DFT results

La₂CuAl₆Si₄ (lanthanum copper aluminum silicide) (space group R3̄m), (101̄1) facet, 7.2 Å thick film; r²SCAN; surface energy: 1.19 J/m²
CsNaCdO₂ (cesium sodium cadmium oxide) (space group C2/c); GGA-PBEsol; transverse acoustic velocity vT in polycrystalline form: 1.487 km s⁻¹; θD from elastic constants: 188.2 K
Y5CuTe4 (space group I4/m), (110) surface, 20.1 Å film; GGA-PBEsol; WF: 3.47 eV
intermetallic Nb₂WMo₆ (space group C2/m), (100) facet, 12.1 Å thick film; WC; WF: 3.65 eV
Cr4BC (space group Fdd2); revTPSS; density of electronic states g(E) within roughly 0.4 eV on either side of the Fermi level: 0.773 states/eV per atom
ordered In₀.₇₅Ga₀.₂₅Sb (space group C2), neutral V_{Sb} defect (site 2 of 2), 24-atom cell, chemical potentials of the pure elements; GGA-PBEsol; E_form: 0.82 eV
intermetallic ScCu₉Ga₂ (space group R3̄m), Si_{Ga} defect, 1 in every 8 substituted; r²SCAN; substitution energy E_sub: 0.61 eV
intermetallic Au₅Ag₄Al (space group P4/mmm); GGA-PBEsol; bulk elastic modulus: 144 GPa
Ba4GeP (space group P4/mmm), Cl substituting for P, 1 in 4; GGA-PBEsol; unit-cell edge length a: 5.471 Å; cell length c: 7.702 Å; mean distance between the dopant and its 8 nearest neighbours: 3.497 Å; change in average atomic volume: 0.599 %
In4SeS3, sheet; PET-OMAD-S (machine-learned potential) (remark: doubtful: the cell and its end members may not have kept one structure); ΔE_mix vs. isostructural 2D InSe and 2D InS: 2.557 meV/atom
intermetallic ScRh₆Ga₅ (space group Cmmm), (010) facet, 12.8 Å thick film; HSE; WF: 4.85 eV
double perovskite WFeLaNaO₆; optB88-vdW; density of electronic states g(E) within roughly 0.4 eV on either side of the Fermi level: 0.277 states/eV per atom; electron spin polarization in an energy window around EF: -99.94 %; maximum atom-resolved spin moment: 3.620 Bohr magnetons